Pd12Mo (No. 204)
functional: MEAM (force field)
atomic volume: 15 Å^3/atom

Pd3Pb2Se2 (R-3m), Sn substituting for Pb (6-fold site), 1 in 8
functional: r2SCAN+SOC
substitution energy: 0.1 eV

CuNi, thin (001)-oriented layer, thickness ≈ 8 Å, indexed as {10-11} in the underlying hexagonal cell, Pt substituted for the outermost Cu
functional: vdW-DF-cx
DOS within ~0.2 eV of E_F: 1.444 states/eV per atom
spin polarization near E_F: -37.59 %
largest local magnetic moment (spin contribution): 0.403 μ_B

Ca8PN4 (F-43m), (001) surface, 10.5 Å film
functional: vdW-DF-C09
remark: doubtful: the gap is so narrow that the bands may be crossed or inverted
theoretical minimum vertical band gap: 0.380 eV

Mg4SiGeSe8 (F-43m)
functional: r2SCAN meta-GGA
theoretical energy gap: 0.0 eV

BiZnCoLa2 (No. 123), neutral H interstitial (H_i), 30 atoms per supercell
functional: HSE06 hybrid DFT
DOS within ~0.4 eV of E_F: 0.250 states/eV per atom

SnAu8 (001) (No. 139), 8.2 Å thick film
functional: r2SCAN meta-GGA
work function Φ: 4.9 eV

CuPdBaSb2 (No. 129), neutral Cu-on-Sb antisite (CuSb) (5-fold site), 30 atoms per supercell
functional: DFT (PBEsol)
DOS within ~0.4 eV of E_F: 0.419 states/eV per atom